Simulation summary

* alpha-GeSe in Pnma, sheet, 3 layers: DFT-LDA cleaving energy 0.41 J m⁻²